triclinic Na₂Ni(C₅O₅)₂·6H₂O (P1̄) by r2SCAN+U+rVV10 -> calculated logarithmic volume derivative of the minimum direct bandgap 1.33 eV, relative change in magnetic moment per unit volumetric strain, (dM/M)/(dV/V) 0.00, bulk modulus 21.1 GPa
Ba2Sr3Ag4 (P21/c) by r2SCAN -> plasma frequency 2.09 eV, √⟨v_F²⟩ 3.07 ×10⁵ m/s, ρλ 36.6 ×10⁻¹⁶ Ω m², minimum plasma frequency 1.86 eV, Drude plasma energy (maximum over directions) 2.22 eV, ρλ product along the best axis 33.0 ×10⁻¹⁶ Ω m²
monoclinic Ba₂CaAg₂CuF₁₄ (C2/c) by r2SCAN shifted to the HSE06 gap -> refractive index n (λ → ∞) 2.66, ε∞ 7.09, real part of the complex refractive index at 589 nm 1.91, long-wavelength Δn 1.291, double refraction for 589 nm light 0.183, photon energy at which the direct absorption coefficient reaches 1 μm⁻¹ 0.90 eV
tetragonal Ni₅Ir₄Si₄ (I4/m) by r2SCAN -> electric field gradient (EFG) Vzz at silicon nuclei 2.79 ×10²¹ V/m², EFG asymmetry parameter η at the Si site 0.10
Ba2OsO5(OH) (Cm) by r2SCAN shifted to the HSE06 gap -> calculated excess of the optical onset over the energy gap 0.04 eV, photon energy at which the direct absorption coefficient reaches 10 μm⁻¹ 2.33 eV, linear absorption coefficient (direct transitions, 589 nm) 2.5 per μm, ideal solar cell efficiency for a 0.5 μm thick absorber with direct absorption only 23.5 %
C16H9ClO4 (P-1) by r2SCAN+rVV10 -> electron band mass 8.30 mₑ
tetragonal manganese disilicide (P4/mmm) by r2SCAN -> interband part of Im ε(ω) at a photon energy of 3 eV 11, interband part of Im ε(ω) at a photon energy of 5 eV 20
Nb3S4 (P-3m1) by r2SCAN+rVV10 -> lightness in the CIE L*a*b* color space 67, a* 0.00, CIELAB b* -3, chroma C* 3
monoclinic RhPd₃Ge₄ (Pm) by r2SCAN -> average atomic basin volume of rhodium from Bader analysis 16.8 Å^3, average atomic basin volume of palladium from Bader analysis 16.9 Å^3, average atomic basin volume of germanium from Bader analysis 14.8 Å^3
monoclinic CaFeTaO₅ (C2/c) by r2SCAN+U -> minimum Fe–O interatomic distance 1.85 angstrom, minimum Ta–O interatomic distance 1.97 angstrom, minimum Ca–O interatomic distance 2.36 angstrom
monoclinic La₃Au₈Al₃ (C2/m) by r2SCAN -> Bader partial charge averaged over La sites 1.68 e, Bader partial charge averaged over Au sites -1.28 e, Bader partial charge averaged over Al sites 1.74 e
monoclinic C₆H₉ClN₂O₆S (P2₁) by r2SCAN+rVV10 -> modulus of elasticity in shear 10.6 GPa, Young's modulus of elasticity 27.5 GPa, Poisson's ratio 0.29, density ρ 1.89 g cm⁻³, bulk modulus 21.3 GPa, AU 0.55